formula & space group & case & functional & remark & formation energy with the Fermi level at midgap [eV] & most stable charge state with the Fermi level at midgap [e] \\
\hline
rhombohedral BaTiO3 & R3m & As on O's site, with the pure elements as reservoirs & rev-vdW-DF2 with HSE06 band edges & not checked against measurements & 6.81 & 3 \\
cubic Y2O3 & Ia-3 & Si on O's site, with the pure elements as reservoirs & r2SCAN with HSE06 band edges & an unsure finite-size correction; not checked against measurements & 6.41 & 4 \\